r2SCAN predicts that FeMnZr$_{2}$ (P4/mmm) has a site-averaged Mn spin moment (incl. induced contributions) of 2.7 μ_B and a site-averaged Fe spin moment (incl. induced contributions) of 1.69 μ_B.

r²SCAN+rVV10 gives SnN$_{2}$H$_{4}$F$_{2}$ (C2/m) (at T = 300 K) a b-axis lattice thermal conductivity of 15 W/m·K.

r2SCAN predicts that Ir$_{3}$La$_{3}$Sb$_{4}$ (I-43d) has an EFG V$_{zz}$ (Ir) of -5.95 ×10²¹ V/m² and an Ir quadrupolar asymmetry parameter η$_{Q}$ of 0.00.

r²SCAN+rVV10 with HSE06 band edges gives FeNi(100) deposited on rhombohedral GeTe(11-20) (remark: this method failed a lab check: a barrier's change between two metals on one substrate) an n-type Schottky barrier of 0.29 eV and a p-type Schottky barrier of 0.31 eV.

r²SCAN with HSE06 band edges gives W on Ta's site in BaTaF7 (Pa-3) (in the growth that favours it most) a charge-state +1 formation energy (E$_{F}$ at the VB maximum) of -5.17 eV, a charge-state 0 formation energy (E$_{F}$ at the VB maximum) of -0.04 eV and a charge-state -1 formation energy (E$_{F}$ at the VB maximum) of 6.29 eV.

r2SCAN predicts that the amorphous-SiO$_{2}$/mostly crystalline HfO$_{2}$ interface with a layer of vanadium oxide (remark: a learned potential made the glass; the threshold shift missed its lab check) has a Vth change of -0.328 V and an energy per cation with respect to the bulk crystalline oxide of -0.179 eV.

r²SCAN+rVV10 gives monolayer Bi2Se3 on AuAl2(111) a sheet-induced vacuum level shift of 0.005 eV.

r2SCAN predicts that InScMnTe$_{3}$ (Pnma) has an antiferromagnetic ordering temperature of 14 K and a mean-field critical temperature of 421 K.

r2SCAN predicts that Al$_{4}$PtCa (Cmcm) has an EFG V$_{zz}$ (Pt) of 7.13 ×10²¹ V/m² and a Pt quadrupolar asymmetry parameter η$_{Q}$ of 0.28.

r²SCAN+SOC predicts that holes in Bi4GeTe6S (P-3m1) (remark: The undoped crystal's own electrons and holes change the coefficient by 10 μV/K or more up to 10¹⁹ per cm³ at 300 K, up to 10²⁰ at 600 K and up to 10²⁰ at 900 K, and the second set's often at heavier doping and lower temperature too. Those values, of which some even have their sign reversed, hang on the gap, and on giving electrons and holes the same relaxation time. r2SCAN can close a real gap. HSE06 gives these bands a gap of 0.06 eV) has a maximum S²σ/τ at 300 K of 8.7 ×10¹⁰ W/(m K² s), a maximum S²σ/τ at 600 K of 12 ×10¹⁰ W/(m K² s) and a maximum S²σ/τ at 900 K of 14 ×10¹⁰ W/(m K² s).

r2SCAN predicts that Au-197 Moessbauer spectrometry of AlAuRh$_{2}$ (P4/mmm) has a quadrupole splitting ΔE$_{Q}$ of Au of 0.12 mm/s, an EFG V$_{zz}$ (Au) of 1.09 ×10²¹ V/m² and an Au quadrupolar asymmetry parameter η$_{Q}$ of 0.00.

r²SCAN+SOC gives Sc$_{3}$MnK$_{3}$Te$_{8}$ (R-3m) a m$_{orb}$(Sc) for M ∥ c of 0.004 μ_B and an orbital moment μ$_{L}$ of Sc for spins parallel to the a axis of 0.002 μ_B.

r²SCAN+SOC predicts that NaK$_{2}$BP$_{2}$ (C2/m) has a σ/τ (undoped, best-conducting axis, 900 K) of 2.8e-05 ×10¹⁸ per Ω m s, an undoped σ/τ along the second-best conducting axis at 900 K of 1.5e-05 ×10¹⁸ per Ω m s and an electrical conductivity divided by relaxation time (undoped, third-best conducting axis, 900 K) of 4.9e-06 ×10¹⁸ per Ω m s.

r2SCAN gives Pt$_{6}$HfMg$_{5}$ (Cmmm) a ΔE$_{hull}$ of 7 meV per atom.

r2SCAN predicts that Au-197 Moessbauer spectrometry of InAuNb$_{2}$ (I4/mmm) has a quadrupole splitting ΔE$_{Q}$ of Au of -2.72 mm/s, an EFG V$_{zz}$ (Au) of -25.7 ×10²¹ V/m² and an Au quadrupolar asymmetry parameter η$_{Q}$ of 0.00.

r2SCAN predicts that Rb2USi4O12 (P-1) (at 300 K) has a heat-carrier mean free path (median) of 1.2 nm and a median τ of heat-carrying phonons of 0.90 ps.

MS2 gives mercury indium sulfide thiospinel a computed E$_{gap}$ of 0.87 eV. In experiments on it, the band gap is 2.0 eV (spinel).

HSE06+SOC predicts that Si0.875Sn0.125/Ge on Ge(001) (remark: the electron barrier from the first layer into the second missed its lab check) has a ΔE$_{v}$ (Si$_{0.875}$Sn$_{0.125}$ relative to Ge) of -0.464 eV and a computed bandgap of Si$_{0.875}$Sn$_{0.125}$ of 0.733 eV.

r²SCAN+SOC predicts that NiCrAs (Pnma) has a μ$_{orb}$ of Cr (spins ∥ b) of -0.009 μ_B, a μ$_{orb}$ of As (spins ∥ b) of 0.004 μ_B and an orbital moment μ$_{L}$ of Cr for spins parallel to the a axis of -0.007 μ_B.

r2SCAN predicts that Ir-193 Moessbauer spectrometry of IrPtMgO$_{6}$ (P-31c) has a quadrupole splitting ΔE$_{Q}$ of Ir of 1.00 mm/s, an EFG V$_{zz}$ (Ir) of 6.47 ×10²¹ V/m² and an Ir quadrupolar asymmetry parameter η$_{Q}$ of 0.04.

r²SCAN+rVV10 gives Y$_{6}$RbC$_{2}$Br$_{12}$ (P-1) an electron effective mass in a direction tilted 9 degrees from the a axis of 1.1 mₑ and an effective electron mass at 18° to the b* axis of 6.1 mₑ.

r²SCAN with HSE06 band edges gives the Al$_\text{Ti}$ defect in geikielite (magnesium titanate) (in the growth regime where the defect forms most readily) a defect formation energy with E$_{F}$ halfway between the VBM and CBM of 0.77 eV.

r²SCAN with HSE06 band edges predicts that the Pb$_\text{Bi}$ defect in Aurivillius-phase W$_{2}$Bi$_{2}$O$_{9}$ (Pbcn) (in the growth regime where the defect forms most readily) has a charge-state +1 formation energy (E$_{F}$ at the VB maximum) of 0.30 eV.

r²SCAN+SOC predicts that Co$_{3}$CaP$_{2}$ (C2/m) has a MAE of 0.037 meV per magnetic atom and a magnetic anisotropy field H$_{K}$ of 1.6 T.

r²SCAN with HSE06 band edges gives the Ge$_\text{Sb}$ defect in CsSbP$_{2}$O$_{8}$ (P-3) (in the growth regime where the defect forms most readily) (remark: further charges may be stable) a charge-state 0 formation energy (E$_{F}$ at the VB maximum) of 0.89 eV.

r2SCAN gives the 197Au Mössbauer spectrum of Y5Rh2Au2 (Cmce) a quadrupole splitting ΔE$_{Q}$ of Au of -1.82 mm/s, an EFG V$_{zz}$ (Au) of -17.0 ×10²¹ V/m² and an Au quadrupolar asymmetry parameter η$_{Q}$ of 0.24.

r²SCAN with hybrid band edges predicts that Sc$_{0.9}$Ca$_{0.1}$O$_{1.45}$ in contact with GaN (remark: a learned potential made the glass; this method missed its lab check) has a valence band discontinuity (barrier for holes from GaN into Sc$_{0.9}$Ca$_{0.1}$O$_{1.45}$) of 0.862 eV.

r²SCAN+rVV10 predicts that Sb-121 Moessbauer spectrometry of Bi$_{2}$Tl$_{3}$SbTe$_{6}$ (C2/m) has a Mössbauer quadrupole coupling of antimony of 0.25 mm/s, an EFG V$_{zz}$ (Sb) of -0.58 ×10²¹ V/m² and a Sb quadrupolar asymmetry parameter η$_{Q}$ of 0.37.

r²SCAN with HSE06 band edges predicts that Rh on InAlP2(001) (remark: this method failed a lab check: a barrier's change between two contacts on one III–V crystal; this method failed a lab check: a barrier's change between two nitrides or other such compounds on Si or Ge) has an n-type Schottky barrier of 1.10 eV and a p-type Schottky barrier of 1.13 eV.

r2SCAN predicts that PtMn$_{2}$Ti$_{3}$ (P4/mmm) has a ΔE$_{hull}$ of 15 meV per atom.

r2SCAN gives Ir-193 Moessbauer spectrometry of CuIrY$_{2}$ (P2$_{1}$/m) a quadrupole splitting ΔE$_{Q}$ of Ir of 1.98 mm/s, an EFG V$_{zz}$ (Ir) of 12.8 ×10²¹ V/m² and an Ir quadrupolar asymmetry parameter η$_{Q}$ of 0.03.

r²SCAN+rVV10 gives LiPd(0001) grown on GaF$_{3}$(0001) an interfacial dipole of -2.25 eV.